First-principles data

At the r2SCAN level, tetragonal HgMgSi2P4 [I-4] shows a volume of 21.0 Å³ per atom. At the SG4 level, Sn3Si4C3 [Cm] shows a volume of 16.1 Å³ per atom. At the HSE06 level, tetragonal W6NbTa [P4/mmm] shows a volume of 16.2 Å³ per atom. At the LDA level, rhombohedral HgCd3STe3 [R3m] shows a volume of 31.2 Å³ per atom.